Computed values

r²SCAN predicts that Mn3Fe4Co (Pmm2) (remark: doubtful: the cell isn't fully relaxed) has an average DOS within approximately ±0.4 eV of the Fermi level of 0.616 states/eV per atom, a spin polarisation of the electronic states near the Fermi level of -42.41 %, a Voigt–Reuss–Hill shear modulus of 52.49 GPa, a Hill Young's modulus E$_{H}$ of 140.2 GPa, a maximum zone-centre phonon frequency ω$_{max}$ of the modelled cell of 303.3 1/cm and a highest spin moment of any atom of 3.629 Bohr magnetons.
AM05 gives a silicon-for-germanium substitution (site 2 of 2) in tetragonal BaCaGe$_{2}$Rh$_{2}$ (P4mm, no. 99) (1 in 8) an average DOS within approximately ±0.4 eV of the Fermi level of 0.530 states/eV per atom.
r²SCAN predicts that Ag8In3 (C2/m) has an average DOS within approximately ±0.4 eV of the Fermi level of 0.266 states/eV per atom.
BEEF-vdW gives a silver-for-tungsten substitution (15-fold site) in monoclinic Si$_{3}$W$_{5}$ (C2/c, no. 15) (1 in 20) an average DOS within approximately ±0.4 eV of the Fermi level of 0.557 states/eV per atom.
HSE gives a neutral vacant niobium site in monoclinic C$_{6}$Nb$_{2}$Ta$_{3}$V (C2/m, no. 12) (36-atom cell) an average DOS within approximately ±0.4 eV of the Fermi level of 0.258 states/eV per atom.
vdW-DF-C09 gives neutral hydrogen in an interstitial position in orthorhombic CdO$_{8}$Sn$_{7}$ (Pmm2, no. 25) (32-atom cell) an average DOS within approximately ±0.4 eV of the Fermi level of 0.092 states/eV per atom.
HSE gives a niobium-for-scandium substitution in tetragonal CaScSn$_{6}$ (P4/mmm, no. 123) (1 in 4) an average DOS within approximately ±0.4 eV of the Fermi level of 0.425 states/eV per atom.
HSE gives trigonal CGe$_{9}$Si$_{2}$ (P3m1, no. 156) an average DOS within approximately ±0.4 eV of the Fermi level of 0.055 states/eV per atom.
rMS-RPBEl gives orthorhombic In$_{3}$S$_{2}$Se$_{2}$ (Imma, no. 74) an average DOS within approximately ±0.4 eV of the Fermi level of 0.323 states/eV per atom.
GGA-PBEsol predicts that an indium-for-aluminum substitution (site 3 of 3) in monoclinic Al$_{6}$Co$_{5}$Ni (P2/m, no. 10) (1 in 18) has an average DOS within approximately ±0.4 eV of the Fermi level of 0.558 states/eV per atom.
r2SCAN+rVV10 gives Pd substituting for Zr (12-fold site) in Zr5Te4 (I4/m) (1 in 15) an average DOS within approximately ±0.4 eV of the Fermi level of 0.590 states/eV per atom.
r²SCAN gives a neutral tin-on-indium antisite defect in monoclinic Ag$_{5}$InSn (C2/c, no. 15) (28-atom cell) an average DOS within approximately ±0.4 eV of the Fermi level of 0.258 states/eV per atom.
GGA-PBEsol gives monoclinic Ca$_{2}$MgRh$_{2}$ (C2/m, no. 12) an average DOS within approximately ±0.4 eV of the Fermi level of 0.567 states/eV per atom, a Voigt–Reuss–Hill shear modulus of 29.03 GPa, a Hill Young's modulus E$_{H}$ of 76.42 GPa, a VRH Poisson's ratio of 0.316, an aggregate compressional wave velocity V$_{P}$ of 4.670 km/s and a polycrystalline transverse sound velocity of 2.421 km/s.
HSE predicts that a neutral native gold interstitial in tetragonal Al$_{4}$AuPt$_{3}$Y$_{2}$ (P-4m2, no. 115) (30-atom cell) has an average DOS within approximately ±0.4 eV of the Fermi level of 0.406 states/eV per atom.
r2SCAN+rVV10 predicts that a neutral vacant cobalt site in trigonal Al$_{6}$CoNi$_{3}$Ru$_{2}$ (P3m1, no. 156) (48-atom cell) has an average DOS within approximately ±0.4 eV of the Fermi level of 0.448 states/eV per atom.
mBEEF gives a neutral vacant copper site (7-fold site) in hexagonal Cu$_{3}$Ga$_{2}$Y (P6$_{3}$/mmc, no. 194) (36-atom cell) an average DOS within approximately ±0.4 eV of the Fermi level of 0.429 states/eV per atom.